DFT results

[DFT-r2SCAN] Ta2Ca2O7 (space group C2/m, monoclinic): static dielectric constant = 9 [measured: Ta2Ca2O7 (monoclinic weberite polytype): static permittivity 22.6 (ceramic, microwave frequency, corrected for porosity)]
[DFT-PBEsol] Al5NAs4 (space group Imm2): volume = 20 Å³ per atom
[BLYP] AlY3N (space group Pm-3m, cubic), -1.6% biaxial strain in the (111) plane: volume = 22 Å³ per atom
[DFT-r2SCAN] MoNbAl2 (space group P4/mmm): resistivity times mean free path, ρλ (in the basal plane) = 7.672 10⁻¹⁶ Ω m², resistivity times mean free path, ρλ (along c) = 8.800 10⁻¹⁶ Ω m²
[DFT-r2SCAN] Ga3In3N2P2As2 (space group P1, triclinic): mean distance from In to its nearest neighbour = 2.177 Å
[DFT-HSE06] CaSnTe2 (space group R-3m): calculated smallest direct gap = 1.541 eV
[DFT-HSE06] double perovskite TaAlSr2O6: calculated band gap = 5.2 eV
[MACE-MPA-0 (machine-learned potential)] GaBAs2 (space group R3m), at 5 GPa: lowest optical phonon at the zone centre (negative if imaginary) = 83.85 cm⁻¹